Computed values

Q: What does optB88-vdW//r²SCAN+rVV10 give for (dimethylamino)trimethylsilane adsorbed on α-cristobalite SiO2(101) surface with 4.9 Si-H groups per nm² (slab cell with a surface area of 1.63 nm²) (remark: not checked against measurements)?
A: The molecular adsorption energy (negative if bound) is -0.58 eV.

Task: estimate the rev-vdW-DF2//r²SCAN+rVV10 result for tricarbonyl(trimethylenemethane)ruthenium adsorbed on a full inhibitor layer of butanoic acid (bound by nPrCOOH + NH2* → C4H7O2* + NH3; 4.3 per nm²) on amorphous Si3N4 with 4.3 NH2 and 4.3 NH per nm² (1.16 nm² cell) (remark: not checked against measurements; one patch of a glass that a learned potential made; the slab has a lower form).
Answer: molecular adsorption energy (negative if bound) -0.51 eV

Task: estimate the rev-vdW-DF2//r²SCAN+rVV10 result for pentakis(dimethylamido)tantalum adsorbed on a full inhibitor layer of butanethiol (bound by BuSH → C4H9* + S* + ½ H2; 2.7 per nm²) on clean (110) facet of W (slab cell with a surface area of 1.48 nm²) (remark: not checked against measurements).
Answer: molecular adsorption energy (negative if bound) -0.82 eV

Task: estimate the ωB97M-V//r²SCAN+rVV10 result for bis(tert-butylimido)bis(dimethylamido)molybdenum adsorbed on a full inhibitor layer of acetylacetone (enol) (bound by Hacac + OH* → C5H7O2* + H2O; 3.6 per nm²) on amorphous Al2O3 with 7.2 OH per 100 Å² of surface (slab cell with a surface area of 1.11 nm²) (remark: not checked against measurements; crowded by its periodic images; one patch of a glass that a learned potential made; the slab has a lower form).
Answer: molecular adsorption energy (negative if bound) -0.91 eV